Compound  Space group  Theory  Computed band gap [eV]  experiment
Co2TaTe2 (cobalt tantalum telluride)  Pnma  r2SCAN+rVV10  0.00  -
MgReF6 (magnesium rhenium fluoride)  R-3  HSE  4.13  -
intermetallic WGa4  Im-3m  HSE  0.00  -
Zr3RuS6 (zirconium ruthenium sulfide)  R-3  HSE  0.00  -
CsNiInF6  Imma  HSE  4.82  -
BaCF  C2/m  HSE  4.59  -
K5Pb2F13 (potassium lead fluoride)  C2/m  HSE  4.95  -
BiO6SbSc  P-31c  HSE  0.00  -
YAgO  P4/nmm  HSE  0.00  -
SnSiTe3  P-31m  r2SCAN+rVV10  0.00  -
BaCuPd2F8 (barium copper palladium fluoride)  P-1  HSE  3.22  -
C24H20Br2O6  P-1  HSE  2.58  -
AgCd5Cl12 (silver cadmium chloride)  C2/m  HSE  1.65  -
BiO8P2Tl3  P-3m1  HSE  4.64  -
intermetallic KPdTl  P2_1/m  r²SCAN  0.00  -
AsCu2NaS4  I-42m  HSE  1.97  -
EuO8Se2V  P-1  HSE  2.53  -
Rb2LiAl3H12 (rubidium lithium aluminum hydride)  R-3m  HSE  4.19  -
intermetallic SrPt2  Fd-3m  r²SCAN  0.00  band gap 0 eV (C15, a metal, no gap)
C4H16Cl2CuN4O8  P-1  HSE  3.97  -
BrCa2Cl3  R-3m  HSE  6.21  -
LiH4IO6·H2O  P-1  HSE  4.70  -
K2SSeTl  P2_1/m  HSE  0.00  -
AsNThZn  R-3m  HSE  1.36  -